{"compound": "CoFeGe2", "space_group": "P2_1, No. 4", "method": "r²SCAN", "computed band gap [eV]": 0.00}